{"formula": "bare Cu(100) surface relative to amorphous SiO2 with 4.1 OH nm⁻²", "case": "initial uptake of HfCl4 after the inhibitor aniline (100 Pa; a layer with a one-molecule gap in each cell wherever it stays), precursor partial pressure 10 Pa", "xc": "transition-state theory on rev-vdW-DF2//r2SCAN+rVV10 (no better than guessing on published processes)", "remark": "this method missed its lab check on sticking probabilities; first steps on ideal surfaces, not a film's selectivity; one patch of a glass that a learned potential made; the slab has a lower form; this approach missed its lab check on selectivity; uptake on Cu(100) may be too high", "log10 of the uptake selectivity for Cu(100) over SiO2 (ratio of rates) at 150 °C": 0.1}